interstitial O in a-InGaZnO4 at a reduced density of 4.75 g/cm³, at a site where it rests at charge 0 as a peroxide ion, with O bonded to Zn at 1.95 Å, In at 2.15 Å, and O bonded to Zn at 2.12 Å, In at 2.29 Å, In at 2.31 Å; DD-PBE0 (remark: a learned potential made the glass; not checked against measurements, and a related check on crystals missed; one site in one model); E_CBM - E(0/2-) 1.66 eV; E(0/2-) - E_VBM 2.57 eV